Calculated properties

| Formula | Space group | System | Functional | Remark | Result | experiment |
|---|---|---|---|---|---|---|
| CdHgC4N4S4 | I-4, No. 82 | - | r2SCAN meta-GGA | - | density 3.160 g/cm³; mean distance to the nearest neighbour 1.476 Å; lattice constant a 11.63 Å; mean distance from S to its nearest neighbour 1.636 Å | density 3.3 g/cm³ (single crystal, measured density), a = 11.48 Å |
| RaCaSe2 | R-3m | - | DFT (PBEsol) | without LO-TO splitting | highest zone-center phonon 199 cm⁻¹ | - |
| CdAs2PbO6 | R3 | - | r²SCAN+rVV10 | - | electron effective mass 0.73 electron masses | - |
| CaMg | Pm-3m, No. 221 | using the CaZn cell parameters | HSE12s | without LO-TO splitting | highest zone-center phonon 261 cm⁻¹ | - |
| Pt6In2N | Fm-3m, No. 225 | - | PET-OMat-S (machine-learned potential) | doubtful: the cell is unstable against strain in DFT | shear modulus (Hill average) 7.77 GPa; Young's modulus (Hill average) 22.98 GPa; elastic constant C11 213.8 GPa; elastic constant C12 167.9 GPa; elastic constant C44 2.97 GPa; Poisson's ratio (Hill average) 0.479 | - |
| In2GaAl2Sb5 | R3m | at 1 GPa | PET-OMat-S (machine-learned potential) | without LO-TO splitting | highest zone-center phonon 314 cm⁻¹ | - |
| CrGa2Te4 | P-3m1, No. 164 | - | HSE06 hybrid DFT | - | magnetic moment 0.55 μB per atom | - |
| CoPdCu2N | P4/mmm, No. 123 | - | SCAN+rVV10 | - | spin polarisation near the Fermi level -78.44 %; largest spin moment on one atom 1.614 μB | - |